1. IrCo9 in P-6m2, Pd_Co center (site 1 of 5), 11.1% Pd: r²SCAN density of states within about 0.4 eV of the Fermi level 0.848 states/eV per atom, spin polarisation near the Fermi level -57.54 %, net spin moment of the cell 15.44 μB, largest spin moment on one atom 2.070 μB
2. hexagonal InGaO3: r²SCANh calculated widest gap near the Fermi level 3.165 eV, calculated gap between filled and empty levels 3.165 eV [experimental value: InGaO3 (β-Ga2O3 type, C2/m): band gap = 3.3 eV (approximate)]
3. Na3FeSiCO7 in P2_1/m: r²SCAN (remark: not the ground state) shear modulus (Hill average) 24.70 GPa, Young's modulus (Hill average) 66.95 GPa, largest spin moment on one atom 4.009 μB, Poisson's ratio (Hill average) 0.355, longitudinal speed of sound in a polycrystal 5.982 km/s, transverse speed of sound in a polycrystal 2.834 km/s
4. LiMgInO3 (010) in Imm2, 8.6 Å film: PBEsol surface energy 0.91 J/m²
5. Cs2IrOCl5 (001) in Cmcm, 4.3 Å film: LDA largest spin moment on one atom 0.923 μB
6. wurtzite-stannite Cu2CdGeS4: r²SCAN calculated widest gap near the Fermi level 0.809 eV, calculated gap between filled and empty levels 0.809 eV [experimental value: band gap = 2.05 eV (orthorhombic)]
7. Ba2CuAu4Sb3 in P-4m2: PBEsol calculated band gap 0.00 eV
8. ZnSi2O5 in Cmcm: MACE-MPA-0+D3(BJ) (machine-learned potential) bulk modulus 185 GPa
9. BaWO4 in C2/c, Se substituting for W, 1 in 4: r²SCAN substitution energy 6.20 eV
10. Zr2TiZn3, thin (101)-oriented layer, about 12 Å thick ({310} on the underlying cubic axes), with Cd for the outermost Zn: PBEsol (remark: doubtful: the cells may be in different spin or electronic states, so their differences needn't come from the stated change) net magnetic moment 0.11 μB per atom
11. TaCu5 in P4/mmm: PET-OMat-S (machine-learned potential) (remark: without LO-TO splitting) highest zone-center phonon frequency 236 cm⁻¹
12. RbAmO2F2 in R-3m: PBEsol (remark: without LO-TO splitting) highest zone-center phonon frequency 751 cm⁻¹
13. Mg8LaSb6 (11-20) in R-3, 8.1 Å film: PBEsol surface energy 0.75 J/m²
14. hexagonal MoP, Ru_Mo center, 1 in 27: r²SCAN lattice constant a 3.239 Å, lattice constant c 3.170 Å, mean distance from the doped site to its 6 nearest neighbours 2.457 Å, change in volume per atom -0.117 %
15. Co3GaAl2Zn in C2/m: r²SCAN (remark: doubtful) volume 12.8 Å³ per atom
16. Pd13Te3 in Fd-3m: r²SCAN-L (remark: doubtful: it includes the strain energy of another functional's geometry) formation energy -0.18 eV per atom
17. Zr2CS MAX phase, neutral Va_Zr center, 32-atom cell, from the pure elements: AM05 (remark: doubtful: it includes the strain energy of another functional's geometry) formation energy 5.09 eV
18. ZrCoSi (010) in Pnma, 5.7 Å film: LDA work function 4.48 eV
19. SrMgPt2Sn in I-4m2: PET-MAD-S 1.6 (machine-learned potential) shear modulus (Hill average) 29.94 GPa, Young's modulus (Hill average) 80.17 GPa, elastic constant C11 114.8 GPa, elastic constant C12 54.79 GPa, elastic constant C13 71.61 GPa, elastic constant C33 126.8 GPa
20. Ag5Cu4 in Fmm2: PBEsol density of states within about 0.2 eV of the Fermi level 0.267 states/eV per atom
21. LiMgBN2 in I-4m2, neutral Mg vacancy, 45-atom cell, from the pure elements: r²SCAN formation energy 7.01 eV
22. Ta2Nb in I4/mmm, (100) surface, 9.8 Å film: r²SCAN work function 3.70 eV
23. BaAg2TiF8 in P2/m, neutral F vacancy (1-fold site), 36-atom cell: WC (remark: doubtful: the moment doesn't fit the electron count, so bands are partly filled on this k-mesh) net spin moment of the cell 0.890 μB, largest spin moment on one atom 0.617 μB
24. Ti3CoAl8 in P2/m, neutral Va_Al center (site 4 of 5), 24-atom cell, from the pure elements: HSE06 (remark: doubtful: it includes the strain energy of another functional's geometry) formation energy 2.85 eV